DFT results

1. Ni5B3 (I4/mcm): G0W0@r2SCAN τ_e at 2 eV (G₀W₀) 5.8 fs, G0W0 electron inelastic mean free path at 2 eV 2.2 nm, G0W0 electron inelastic mean free path at 5 eV 0.7 nm, hot-hole lifetime at 2 eV (G0W0) 3.2 fs, hot-hole inelastic mean free path λ_h at 2 eV from one-shot GW 0.4 nm
2. RaRhP (#198): G0W0@r2SCAN τ_e at 2 eV (G₀W₀) 10.0 fs, G0W0 electron inelastic mean free path at 2 eV 2.2 nm, G0W0 electron inelastic mean free path at 5 eV 0.8 nm, hot-hole lifetime at 2 eV (G0W0) 4.9 fs, hot-hole inelastic mean free path λ_h at 2 eV from one-shot GW 0.4 nm
3. MoBe (Cmcm): G0W0@r2SCAN τ_e at 2 eV (G₀W₀) 13.1 fs, G0W0 electron inelastic mean free path at 2 eV 5.7 nm, G0W0 electron inelastic mean free path at 5 eV 1.6 nm, hot-hole lifetime at 2 eV (G0W0) 11.1 fs, hot-hole inelastic mean free path λ_h at 2 eV from one-shot GW 3.2 nm
4. In3Te2 (#166): G0W0@r2SCAN τ_e at 2 eV (G₀W₀) 11.1 fs, G0W0 electron inelastic mean free path at 2 eV 9.4 nm, G0W0 electron inelastic mean free path at 5 eV 2.2 nm, hot-hole lifetime at 2 eV (G0W0) 8.0 fs, hot-hole inelastic mean free path λ_h at 2 eV from one-shot GW 4.6 nm
5. HfZr2N (#36): G0W0@r2SCAN τ_e at 2 eV (G₀W₀) 5.1 fs, G0W0 electron inelastic mean free path at 2 eV 1.6 nm, G0W0 electron inelastic mean free path at 5 eV 0.4 nm, hot-hole lifetime at 2 eV (G0W0) 2.3 fs, hot-hole inelastic mean free path λ_h at 2 eV from one-shot GW 0.52 nm
6. BaPt (#194): G0W0@r2SCAN τ_e at 2 eV (G₀W₀) 4.2 fs, G0W0 electron inelastic mean free path at 2 eV 1.53 nm, G0W0 electron inelastic mean free path at 5 eV 0.8 nm, hot-hole lifetime at 2 eV (G0W0) 8.6 fs, hot-hole inelastic mean free path λ_h at 2 eV from one-shot GW 3.5 nm
7. Ti4C3 (#12): G0W0@r2SCAN τ_e at 2 eV (G₀W₀) 6.6 fs, G0W0 electron inelastic mean free path at 2 eV 1.9 nm, G0W0 electron inelastic mean free path at 5 eV 0.3 nm, hot-hole lifetime at 2 eV (G0W0) 8.0 fs, hot-hole inelastic mean free path λ_h at 2 eV from one-shot GW 1.6 nm
8. MgAg3Sn (#11), start: r²SCAN: G0W0@r2SCAN τ_e at 2 eV (G₀W₀) 15.7 fs, G0W0 electron inelastic mean free path at 2 eV 13.2 nm, hot-hole lifetime at 2 eV (G0W0) 10.9 fs, hot-hole inelastic mean free path λ_h at 2 eV from one-shot GW 9.0 nm, G0W0 electron inelastic mean free path at 5 eV 2.84 nm
9. Sc3Sb2Se (#71): G0W0@r2SCAN τ_e at 2 eV (G₀W₀) 2.7 fs, G0W0 electron inelastic mean free path at 2 eV 0.5 nm, G0W0 electron inelastic mean free path at 5 eV 0.7 nm, hot-hole lifetime at 2 eV (G0W0) 11.5 fs, hot-hole inelastic mean free path λ_h at 2 eV from one-shot GW 4.0 nm
10. Sr4In3Ge (Amm2), start: r²SCAN: G0W0@r2SCAN τ_e at 2 eV (G₀W₀) 5.2 fs, G0W0 electron inelastic mean free path at 2 eV 2.1 nm, hot-hole lifetime at 2 eV (G0W0) 2.4 fs, hot-hole inelastic mean free path λ_h at 2 eV from one-shot GW 1.11 nm, G0W0 electron inelastic mean free path at 5 eV 0.5 nm
11. Ti2Sn3 (#83), start: r²SCAN: G0W0@r2SCAN τ_e at 2 eV (G₀W₀) 2.47 fs, G0W0 electron inelastic mean free path at 2 eV 0.6 nm, hot-hole lifetime at 2 eV (G0W0) 4.9 fs, hot-hole inelastic mean free path λ_h at 2 eV from one-shot GW 2.5 nm, G0W0 electron inelastic mean free path at 5 eV 0.5 nm
12. CrB-type ScSi (Cmcm): G0W0@r2SCAN τ_e at 2 eV (G₀W₀) 6.1 fs, G0W0 electron inelastic mean free path at 2 eV 2.6 nm, G0W0 electron inelastic mean free path at 5 eV 0.5 nm, hot-hole lifetime at 2 eV (G0W0) 7.9 fs, hot-hole inelastic mean free path λ_h at 2 eV from one-shot GW 2.8 nm
13. Pd5ZnAs (#123): G0W0@r2SCAN τ_e at 2 eV (G₀W₀) 12.3 fs, G0W0 electron inelastic mean free path at 2 eV 9.5 nm, G0W0 electron inelastic mean free path at 5 eV 2.41 nm, hot-hole lifetime at 2 eV (G0W0) 4.9 fs, hot-hole inelastic mean free path λ_h at 2 eV from one-shot GW 1.1 nm
14. NiAs-type NiTe: G0W0@r2SCAN τ_e at 2 eV (G₀W₀) 3.4 fs, G0W0 electron inelastic mean free path at 2 eV 1.8 nm, G0W0 electron inelastic mean free path at 5 eV 2.7 nm, hot-hole lifetime at 2 eV (G0W0) 3.4 fs, hot-hole inelastic mean free path λ_h at 2 eV from one-shot GW 0.38 nm
15. SbTe2 (P-3m1): G0W0@r2SCAN τ_e at 2 eV (G₀W₀) 10.3 fs, G0W0 electron inelastic mean free path at 2 eV 11.5 nm, G0W0 electron inelastic mean free path at 5 eV 2.8 nm, hot-hole lifetime at 2 eV (G0W0) 6.6 fs, hot-hole inelastic mean free path λ_h at 2 eV from one-shot GW 7.9 nm
16. V4CN (#12), start: r²SCAN: G0W0@r2SCAN τ_e at 2 eV (G₀W₀) 4.6 fs, G0W0 electron inelastic mean free path at 2 eV 1.0 nm, hot-hole lifetime at 2 eV (G0W0) 6.2 fs, hot-hole inelastic mean free path λ_h at 2 eV from one-shot GW 1.3 nm, G0W0 electron inelastic mean free path at 5 eV 0.3 nm